Within r2SCAN+rVV10, initially clean anatase TiO2(101) after adsorption of 3.4 HBr/nm² (periodic surface cell, 1.16 nm² in area) (remark: from a provisional projection) is found to have an initial mean ICOHP of intact O–Ti backbonds, surface O later bonded to 1 added H of -5.92 eV and a mean ICOHP of remaining oxygen–titanium back bonds after the modification at surface O attached to 1 added H of -3.81 eV.